| Crystal | Space group | Case | observed | Theory | Result |
|---|---|---|---|---|---|
| A15 Nb3Ga | - | Cd_Ga, doped with 25% cadmium | - | GGA-PBEsol | density of states within about 0.4 eV of the Fermi level 1.205 states/eV per atom |
| wurtzite LiBr | - | (10-10) slab, 14.3 Å thick | bulk LiBr (NaCl structure, Fm-3m): band gap = 7.95 eV | HSE | calculated band gap 6.12 eV |
| ReFeAs | P-62m | Sn substituting for As (3-fold site), 1 in 9 | - | GGA-PBE | density of states within about 0.4 eV of the Fermi level 0.882 states/eV per atom; spin polarisation near the Fermi level 0.85 %; net spin moment of the cell 2.492 μB; largest spin moment on one atom 0.444 μB |
| Mg1 O2 Pb1 | P4/nmm | - | - | SevenNet-l3i5+D3(BJ) (machine-learned potential) | volume 15.1 Å³ per atom |